Computed values

Within LDA, Sb on the Ge site (5-fold site) in Y2Cu4AlGe3 (yttrium copper aluminum germanide) (C222) (1 out of 9) is found to have a DOS within ~0.4 eV of E_F of 0.316 states/eV per atom.